Simulation summary

| compound | symmetry | theory | lowest optical phonon frequency at Γ (imaginary shown as negative) [cm-1] |
|---|---|---|---|
| Cu4BaAs2 | No. 65 | MACE-MPA-0 (machine-learned potential) | 36.58 |